Computed values

TaPd2Au (R-3m) by WC → density of states within about 0.2 eV of the Fermi level 0.672 states/eV per atom, mean Fermi velocity 5.474 10⁵ m/s